Computed values

With PBEsol, we obtain for As_Se in tetragonal rubidium sodium tantalum selenide (RbNa2TaSe4) in I-42m (on 1 of 16 sublattice sites) a mean distance from the doped site to its nearest neighbour of 2.449 Å.

With WC, we obtain for trigonal Y-Zn-Ga compound Y2ZnGa3 in P3m1 a density of states within about 0.2 eV of the Fermi level of 0.503 states/eV per atom.

Calculations on Pd substituting for Fe (site 4 of 4) in Fe13Ge3 in Pm-3m (7.69% Pd) with r2SCAN yield a lattice constant a of 5.813 Å, a mean distance from the doped site to its 8 nearest neighbours of 2.576 Å and a change in volume per atom of 2.133 %.

Calculations on Zn_Ga (site 2 of 3) in monoclinic In3Ga3PAs5 in Cm (on 1 of 9 sublattice sites) with r2SCAN+SOC yield a calculated widest gap near the Fermi level of 0.429 eV and a calculated gap between filled and empty levels of 0.000 eV.

Calculations on the (10-10) surface of trigonal Ru-Co compound RuCo3 in P-3m1 (6.7-Å-thick slab) with PBEsol yield a surface energy of 2.64 J/m2.

Calculations on the (11-20) surface of hexagonal Nb2CSi in P63/mmc (4.8-Å-thick slab) with r2SCAN yield a work function of 4.05 eV.

With r2SCAN, we obtain for the (110) surface of tetragonal Mg-La-Sc compound Mg3La4Sc in P4/mmm (13.7-Å-thick slab) (remark: doubtful: the cells may differ in a second way, such as a distortion that only some of them made, so their differences needn't come from the stated change) a work function of 3.04 eV.

Calculations on cubic Co-Ag-Ir-Al compound Co6AgIrAl8 in Pm-3m with PET-OMat-S (machine-learned potential) yield a shear modulus (Hill average) of 66.37 GPa, a Young's modulus (Hill average) of 175.3 GPa, a highest zone-centre vibration of the computed cell of 431.7 cm⁻¹, an energy of mixing from Co3AgAl4 and Co3IrAl4 in the Im-3m structure of 3.463 meV/atom and a Poisson's ratio (Hill average) of 0.321.

With SCAN+rVV10, we obtain for VRh7 in Fm-3m a density of states within about 0.4 eV of the Fermi level of 1.016 states/eV per atom.

With LAK, we obtain for tetragonal SnGeSi5C in I-4 a volume of 19.2 Å³/atom.

Calculations on hexagonal Zr-Co-Zn compound ZrCoZn in P-62m with MACE-MPA-0 (machine-learned potential) (remark: without LO-TO splitting) yield a top optical phonon of 210 cm-1.

With BEEF-vdW, we obtain for tetragonal Ta-Nb compound Ta5Nb3 in P4/mmm a density of states within about 0.2 eV of the Fermi level of 1.476 states/eV per atom.